First-principles data

CH3C(C)CCH on Ru(0001)
functional: rev-vdW-DF2
minimum bond length from adsorbed-species carbon to surface ruthenium: 2.01 Å
longest C-C bond length in the adsorbate: 1.50 Å
maximum C-H bond length within the adsorbate: 1.10 Å